Simulation summary

Formula & Symmetry & System & Functional & Result \\
\hline
NiV3Fe2O8 & Cm & - & PBE+U & average volume per atom 11.2 Å³/atom \\
SnVSe2S2 & P3m1 & -4.5% uniaxial deformation along [1-100] & optB88-vdW & near-Fermi-level density of states (DOS, window half-width ≈ 0.2 eV) 0.320 states/eV per atom; spin polarization near E_F 67.88 %; maximum spin magnetic moment on a single atom 1.181 Bohr magnetons \\
pyrite-type PtP2 & Pa-3 & -1.5% biaxial strain in the (001) plane & DFT (PBE) & calculated minimum direct band gap 1.636 eV \\
TaScH2 & Pmmm & under biaxial strain of +1.5% in the (001) plane & DFT (PBEsol) & a-axis length 3.066 Å; length of lattice vector b 3.069 Å; length of lattice vector c 4.824 Å; calculated density 8.339 g cm⁻³; average nearest-neighbor distance 1.930 Å; shortest Ta nearest-neighbour distance 1.907 Å \\
BiIn3O6 & R3 & +2% biaxial strain in the (0001) plane, other dimensions held & DFT (PBEsol) & average nearest-neighbor distance 2.191 Å; shortest In nearest-neighbour distance 2.147 Å; maximum distance from In to its first-shell neighbors 2.304 Å \\
AgNaClBr & R3m & under biaxial strain of +0.75% in the (0001) plane & DFT (PBEsol) & a-axis length 4.087 Å; length of lattice vector c 18.93 Å; calculated density 4.478 g cm⁻³; average nearest-neighbor distance 2.796 Å; shortest Na nearest-neighbour distance 2.795 Å; maximum distance from Na to its first-shell neighbors 2.972 Å \\
AlInPAs & Pmm2 & under biaxial strain of +0.75% in the (001) plane & DFT (PBEsol) & energy difference ΔE with respect to the unstrained lattice 0.787 meV per atom; mean in-plane stress σ_∥ (positive = tensile) 0.711 GPa \\
MgGeN2 & P3m1 & under biaxial strain of -0.75% in the (0001) plane & MS2 & energy difference ΔE with respect to the unstrained lattice 1.636 meV per atom; mean in-plane stress σ_∥ (positive = tensile) -2.532 GPa \\